Computed values

crystal; system; theory; remark; result
activated complex for nitrogen diffusion into the (210) face of TiSi terminated by silicon and titanium; axes b < c < a, the most weakly bound atom of an adsorbed layer of 10.3 N atoms/nm² (10 per cell), with the others left on the surface, between its most stable site on the surface and that up to 2.15 Å deep; rev-vdW-DF2; the layer reconstructs the surface, and other reconstructions may be lower; "height of the nitrogen atom over the uppermost atoms of the pristine surface -1.96 Å; distance between N and the closest Si atom 1.76 Å; distance between N and the closest Ti atom 1.93 Å; r(N···N) to the closest other N in the layer 2.76 Å; net charge on nitrogen (Bader partitioning) -1.71 e"
atomic N on the stepped Mo(321) surface; the most weakly bound atom of an adsorbed layer of 5.4 N atoms/nm² (3 per cell), with the others left on the surface, most stable site; rev-vdW-DF2; -; "height of the nitrogen atom over the uppermost atoms of the pristine surface 0.55 Å; distance between N and the closest Mo atom 1.95 Å; r(N···N) to the closest other N in the layer 3.69 Å; net charge on nitrogen (Bader partitioning) -1.18 e"
atomic N adsorbate on the Ti5Si3 (0001) facet terminated by both Si and Ti; least tightly bound of 5 adsorbed N per cell (10.4 per nm²), on its energetically most favorable site, with the others kept on the surface; rev-vdW-DF2; metastable, as a structure with one of the layer's atoms under the surface lies lower; "height of the nitrogen atom over the uppermost atoms of the pristine surface 0.99 Å; distance between N and the closest Si atom 1.70 Å; distance between N and the closest Ti atom 1.85 Å; r(N···N) to the closest other N in the layer 2.59 Å; net charge on nitrogen (Bader partitioning) -1.66 e"
chemisorbed N on ferromagnetic Co(0001); least tightly bound of 5 adsorbed N per cell (10.5 per nm²), on its energetically most favorable site, with the others kept on the surface; rev-vdW-DF2; -; "height of the nitrogen atom over the uppermost atoms of the pristine surface 1.21 Å; distance between N and the closest Co atom 1.74 Å; r(N···N) to the closest other N in the layer 2.63 Å; net charge on nitrogen (Bader partitioning) -0.65 e; change in the slab's total magnetization -10.1 μ_B"